Simulation summary

| crystal | case | functional | remark | result |
|---|---|---|---|---|
| strained Si0.75Ge0.25(001)-(2×1):Cl, lattice-matched in plane to Si (strain −1.0%) | reaction H(g) + Cl* → HCl(g) (abstraction by a radical) at a surface Si atom, 2.36 nm² surface cell | HSE06-D3(BJ)//r2SCAN+rVV10 with a CCSD(T) cluster correction | r2SCAN+rVV10 missed its lab check on barriers; one random arrangement of the alloy | energy barrier measured from the adsorbed state 0.52 eV; apparent activation energy (TS relative to the separated reactants) 0.51 eV; barrier for the back reaction of the adsorbed products 1.11 eV; effective energy barrier including the desorption step (largest climb from any state to any later state) 0.52 eV |
| the gas-phase dissociative electron attachment e⁻ + PCl2(OEt) → PCl2⁻ + OEt | - | r2SCAN-D4//ωB97X-D3(BJ) | not checked against measurements; a structure keeps a stray imaginary mode | thermodynamic threshold energy at 0 K 2.03 eV |